With DFT (r2SCAN), we obtain for Tl2Pb7 (space group P-31m) a density of states at the Fermi level of 0.45 per eV per atom.